We ran scattering in proportion to the density of states in r²SCAN on full-Heusler Fe2TiSi (temperature: 300, doping: 20) and found that its Seebeck coefficient α with DOS-proportional scattering at an n-type carrier density of 10²⁰ cm⁻³ and 300 K is -319 μV/K and its thermopower at p = 10²⁰ cm⁻³ and T = 300 K with a scattering rate proportional to the density of states is 99 μV/K.
We ran r²SCAN+rVV10 on Er2CdS4 (space group Fd-3m) and found that its shear modulus G is 24 GPa and its Young's modulus E is 66 GPa.